Simulation summary

RPBE predicts that F at the Σ3 (112)[1-10] symmetric tilt grain boundary (coherent twin) in bcc Mo (1.37 solute atoms per nm²) (remark: the same calculation in r2SCAN missed its lab check) has a minimum segregation energy over all sites, relative to the most stable bulk Mo site (negative if bound) of -0.67 eV.